Simulation summary

vdW-DF-cx gives monoclinic Mg4AsPN6 (space group No. 8) (remark: doubtful: it includes the strain energy of another functional's geometry) a ΔEf of -0.91 eV atom⁻¹. SevenNet-0 (machine-learned potential) gives orthorhombic K2PdO2 (space group No. 36) a ΔEf of -1.04 eV atom⁻¹. r2SCAN predicts that cubic W3Rh (space group No. 225) has a ΔEf of 0.27 eV atom⁻¹. LDA+SOC predicts that LaRuRh2B (space group P4/mmm) (remark: doubtful: it includes the strain energy of another functional's geometry) has a ΔEf of -0.46 eV atom⁻¹.